Computed values

r2SCAN gives hexagonal AuCr₂HS₄ (P6̄m2) a m_e* (∥ ab) of 0.99 mₑ and an electron effective mass m_e* along the c direction of 0.68 mₑ.

r2SCAN predicts that orthorhombic LiTl₂VO₄ (Cmc2₁) has a b-axis electron effective mass of 1.3 mₑ, an electron effective mass m_e* along the c direction of 1.6 mₑ and an a-axis electron effective mass of 1.8 mₑ.

r2SCAN+rVV10 predicts that triclinic C₂H₉N₉O (P1̄) has an a-axis electron effective mass of 3.3 mₑ and an electron m* at 19° relative to the a–b plane normal of 34 mₑ.

r2SCAN+rVV10 gives Cs2CoSe2 (Ibam) an electron effective mass m_e* along the c direction of 2.0 mₑ, an a-axis electron effective mass of 19 mₑ and a b-axis electron effective mass of 25 mₑ.

r2SCAN+U+rVV10 predicts that monoclinic RbCuCrCl₆ (C2) has a b-axis electron effective mass of 8.9 mₑ.

r2SCAN gives trigonal Ba₃Pb₂MgO₆ (P3̄m1) a m_e* (∥ ab) of 0.43 mₑ and an electron effective mass m_e* along the c direction of 0.71 mₑ.

r2SCAN+rVV10 predicts that monoclinic Ba₂GeS₄ (P2₁/m) has a b-axis electron effective mass of 0.51 mₑ, an effective mass of electrons at an angle of 4° to [101̄] of 0.73 mₑ and an effective mass of electrons at an angle of 13° to [101] of 4.5 mₑ.

r2SCAN+rVV10 predicts that triclinic C₁₄H₁₄ClNO₆ (P1̄) has a conduction-band effective mass at 9° to the b direction of 7.0 mₑ and a conduction-band effective mass 21° off the bc-plane normal of 19 mₑ.

r2SCAN+rVV10 predicts that Na8Sb2S (C2/m) has an effective electron mass at 5° to the c direction of 0.14 mₑ, a conduction-band effective mass 5° off the bc-plane normal of 0.17 mₑ and a b-axis electron effective mass of 0.18 mₑ.

r2SCAN gives orthorhombic CsLuF₄ (Cmcm) a b-axis electron effective mass of 0.53 mₑ, an a-axis electron effective mass of 0.54 mₑ and an electron effective mass m_e* along the c direction of 0.57 mₑ.

r2SCAN gives Gd3ReO8 (P21/c) an effective mass of electrons at an angle of 27° to [101] of 1.6 mₑ, a b-axis electron effective mass of 2.7 mₑ and an effective mass of electrons at an angle of 12° to [101̄] of 22 mₑ.

r2SCAN+U predicts that triclinic nickel ultraphosphate (P1̄) has a b-axis electron effective mass of 3.9 mₑ.

r2SCAN+rVV10 gives orthorhombic rubidium cadmium trichloride (Pnma) a b-axis electron effective mass of 0.39 mₑ, an electron effective mass m_e* along the c direction of 0.47 mₑ and an a-axis electron effective mass of 0.50 mₑ.

r2SCAN+rVV10 gives monoclinic AuBO₃ (P2₁/c) an electron effective mass m_e* along the c direction of 0.60 mₑ, a b-axis electron effective mass of 0.95 mₑ and a m_e* (⊥ bc) of 20 mₑ.

r2SCAN gives monoclinic lithium metagermanate (C2/m) an electron m* at 7° relative to the a–b plane normal of 0.63 mₑ and a conduction-band effective mass normal to that direction of 0.49 mₑ.

r2SCAN gives orthorhombic SrAg₂TiS₄ (I222) an electron effective mass m_e* along the c direction of 0.57 mₑ, a b-axis electron effective mass of 2.6 mₑ and an a-axis electron effective mass of 3.6 mₑ.

r2SCAN+U+rVV10 predicts that trigonal RbCrVI₆ (P312) has a m_e* (∥ ab) of 8.3 mₑ and an electron effective mass m_e* along the c direction of 5.2 mₑ.

r2SCAN predicts that monoclinic KCu₇CdO₂(SeO₃)₂Cl₉ (C2/m) has a b-axis electron effective mass of 3.5 mₑ, an a-axis electron effective mass of 6.2 mₑ and an electron effective mass m_e* along the c direction of 16 mₑ.

r2SCAN gives monoclinic Ba₂Pu₃O₈ (C2/m) a b-axis electron effective mass of 15 mₑ and an electron effective mass m_e* along the c direction of 16 mₑ.

r2SCAN+U predicts that monoclinic BaTi₂(P₂O₇)₂ (C2/c) has an electron effective mass m_e* along the c direction of 2.1 mₑ.

r2SCAN+rVV10 gives C14H15NOS (Pc) a b-axis electron effective mass of 1.4 mₑ, an electron effective mass m_e* along the c direction of 3.6 mₑ and an a-axis electron effective mass of 22 mₑ.

r2SCAN gives monoclinic RbGdTe₂O₈ (C2/c) an electron m* at 2° relative to the a–b plane normal of 0.43 mₑ, an electron mass 2° off the a-axis of 0.59 mₑ and a b-axis electron effective mass of 0.63 mₑ.

r2SCAN predicts that KCaZnF6 (Imma) has an electron effective mass m_e* along the c direction of 3.0 mₑ and an a-axis electron effective mass of 27 mₑ.

r2SCAN+rVV10 predicts that triclinic C₁₆H₁₈Cs₂N₄O₁₂V₂ (P1̄) has an effective mass of electrons at an angle of 10° to [110] of 0.35 mₑ and an effective mass of electrons at an angle of 3° to [11̄0] of 2.1 mₑ.